First-principles data

At the DD-RSH-CAM level, Ca on Ga's site in zinc-blende GaP (F-43m) shows a shortest Ca–P separation, defect charge +1 of 2.71 Å, a Ca displacement from the ideal lattice site, charge state +1 of 1.00 Å, a shortest Ca–P separation, defect charge 0 of 2.61 Å, a Ca displacement from the ideal lattice site, charge state 0 of 0.69 Å, a shortest Ca–P separation, defect charge -1 of 2.58 Å and a Ca displacement from the ideal lattice site, charge state -1 of 0.21 Å.